First-principles data

- oxidation of the Si–Ge bond in the SiGe cluster model Si(GeH3)(SiH3)(OH)-GeH3 by HO2⁻ in water, 3 more waters included explicitly, 1 mol dm⁻³ etchant, oxidation proceeds stepwise: r2SCAN-D4/SMD//B3LYP-D4 (remark: this method missed its lab check; the change with temperature is unreliable; ωB97M-V's barriers for Ge and SiGe are far above those from measured etch rates) log10 of the pseudo-first-order Eyring rate constant per bond in s⁻¹ at 80 °C and 1 mol/L etchant 7.1
- the aqueous cleavage of the Hf-O bond of Hf(OH)3-OHf(OH)3 (a cluster model of HfO2) by water, no further explicit waters, etchant at 1 mol/L, hydrolysis: PBE0-D3(BJ)/SMD//B3LYP-D4 (remark: this method missed its lab check; the change with temperature is unreliable; the metal has fewer neighbors than in many solids, so may react far more easily than its film; the metal may hold too few waters; ωB97M-V's barriers on metals are below measured ones; forms with a further bridge, which can be much lower, were left out) log10(k_Eyring/s⁻¹) per bond at 80 °C in pure water 5.9, log10(k_Eyring/s⁻¹) per bond at 160 °C in pure water 7.2
- the aqueous cleavage of the Si-N bond of Si(NHSiH3)2(NH2)-NHSiH3 (a cluster model of silicon nitride) by two HF, 3 further explicit waters, etchant at 1 mol/L, its parts already together, associative path: LC-ωPBE-D3(BJ)/SMD//B3LYP-D4 (remark: this method missed its lab check; the change with temperature is unreliable; ωB97M-V's Si-N barriers are far below those from measured etch rates) lg(k/s⁻¹) per bond from Eyring theory at 80 °C and c(preassociated etchant) = 1 mol/L 6.7
- Si-H bond oxidation by H2O2 together with HF in water, with the Si(SiH3)F2-H cluster representing silicon, 3 more explicit waters, c(etchant) = 1 mol/L, etchant preassembled, oxidation in multiple steps: r2SCAN-D4/SMD//B3LYP-D4 (remark: this method missed its lab check; the change with temperature is unreliable) lg(k/s⁻¹) per bond from Eyring theory at 80 °C and c(preassociated etchant) = 1 mol/L 5.6